Formula, Symmetry, Theory, Direct-transition absorption onset at α = 1 × 10⁴ cm⁻¹ [eV], Computed onset energy in excess of the band gap E_g [eV], Direct-transition absorption onset at α = 10 × 10⁴ cm⁻¹ [eV], α at 589 nm (direct transitions only) [per μm], Ideal solar conversion efficiency of a 0.5 micron thick PV cell without phonon-assisted absorption [%]
triclinic C₁₅H₁₄N₂OS₂, "P1̄, #2", r2SCAN+rVV10 shifted to the HSE06 gap, 2.95, 0.00, 3.12, 0.00, 4.6
rhombohedral Na₂LiScCl₆, "R3, #146", r2SCAN shifted to the HSE06 gap, 5.68, 0.06, 5.74, 0.00, 0.0
monoclinic Li₂Pt(OH)₆, "P2₁/c, #14", r2SCAN shifted to the HSE06 gap, 4.81, 0.25, 6.17, 0.00, 0.0
tetragonal Zn₃BeS₄, "I4̄2m, #121", r2SCAN shifted to the HSE06 gap, 4.04, 0.04, 4.98, 0.00, 0.0